tetragonal Mg2RuRh (I4/mmm) | r²SCAN | density: 6.94 g/cm³ | energy above competing phases: 251 meV/atom | cohesive energy: 3.86 eV/atom | states at Fermi level: 0.79 per eV per atom
orthorhombic TlNb12WO33 (Pmmm) | r²SCAN | density: 4.72 g/cm³ | energy above competing phases: 36 meV/atom | cohesive energy: 6.60 eV/atom | states at Fermi level: 0.05 per eV per atom
trigonal Hf2Zr4Fe9Co3 (P-3m1) | r²SCAN | density: 8.83 g/cm³ | energy above competing phases: 27 meV/atom | cohesive energy: 5.31 eV/atom | states at Fermi level: 0.64 per eV per atom
tetragonal Ba2SrFe2TiO8 (P4/mmm) | r²SCAN+U | density: 5.82 g/cm³ | energy above competing phases: 8 meV/atom
Hf2GeTe2 (P-3c1) | r²SCAN+rVV10 | density: 8.55 g/cm³ | energy above competing phases: 29 meV/atom | cohesive energy: 5.34 eV/atom | states at Fermi level: 0.26 per eV per atom
Sr3Nb6F20 (P-3m1) | r²SCAN | density: 4.27 g/cm³ | energy above competing phases: 51 meV/atom | cohesive energy: 5.43 eV/atom
trigonal HfGe3O8 (P-3m1) | GGA-PBEsol | density: 6.91 g/cm³ | energy above competing phases: 72 meV/atom
orthorhombic WMo2Te6 (Cmcm) | optB86b-vdW | density: 8.30 g/cm³ | energy above competing phases: 7 meV/atom
CaY2HfSe6 (Fdd2) | r²SCAN+rVV10 | density: 5.29 g/cm³ | energy above competing phases: 52 meV/atom | cohesive energy: 5.36 eV/atom
SrLa5Al8Th2O24 (P-4m2) | r²SCAN | density: 7.05 g/cm³ | energy above competing phases: 54 meV/atom | cohesive energy: 6.81 eV/atom | states at Fermi level: 0.11 per eV per atom
monoclinic La14Bi4O12S15 (C2/m) | r²SCAN+rVV10 | density: 5.72 g/cm³ | energy above competing phases: 35 meV/atom | cohesive energy: 6.00 eV/atom
monoclinic LaBi3S8 (Cm) | vdW-DF-cx | density: 5.96 g/cm³ | energy above competing phases: 41 meV/atom
V11O17 (R-3m) | r²SCAN | density: 3.87 g/cm³ | energy above competing phases: 96 meV/atom | cohesive energy: 6.12 eV/atom | states at Fermi level: 0.53 per eV per atom
Ni14Pd2B (I4/mmm) | r²SCAN | density: 9.32 g/cm³ | energy above competing phases: 108 meV/atom | cohesive energy: 4.64 eV/atom | states at Fermi level: 1.41 per eV per atom
tetragonal RhIr (I4_1/amd) | r²SCAN | density: 17.59 g/cm³ | energy above competing phases: -2 meV/atom | cohesive energy: 6.29 eV/atom | states at Fermi level: 1.00 per eV per atom
NiPd2 (I4/mmm) | r²SCAN | density: 11.03 g/cm³ | energy above competing phases: 4 meV/atom | cohesive energy: 4.30 eV/atom | states at Fermi level: 0.84 per eV per atom
monoclinic RbKPdTeO5 (P2_1/m) | r²SCAN | density: 5.35 g/cm³ | energy above competing phases: 2 meV/atom | cohesive energy: 3.79 eV/atom
orthorhombic Tl2CuVTe4 (Fddd) | r²SCAN+rVV10 | density: 6.79 g/cm³ | energy above competing phases: 83 meV/atom | cohesive energy: 3.23 eV/atom
rhombohedral Ti3Re23Si3 (R3m) | r²SCAN | density: 17.36 g/cm³ | cohesive energy: 7.09 eV/atom | states at Fermi level: 0.713 per eV per atom
monoclinic Ag2CdSnSe3S (Cm) | r²SCAN+rVV10 | density: 5.58 g/cm³ | energy above competing phases: 18 meV/atom | cohesive energy: 3.18 eV/atom
tetragonal LaDyO2Cl2 (P4mm) | r²SCAN+rVV10 | density: 6.25 g/cm³ | energy above competing phases: 25 meV/atom
triclinic Al23VTe12S24 (P1) | r²SCAN | density: 3.18 g/cm³ | energy above competing phases: 19 meV/atom | cohesive energy: 4.11 eV/atom
tetragonal Co2RhPt2 (I4/mmm) | r²SCAN | density: 15.00 g/cm³ | cohesive energy: 5.32 eV/atom | states at Fermi level: 0.719 per eV per atom
orthorhombic Pt2FeAl (Pmmn) | r²SCAN | density: 13.81 g/cm³ | energy above competing phases: 40 meV/atom | cohesive energy: 5.58 eV/atom | states at Fermi level: 0.40 per eV per atom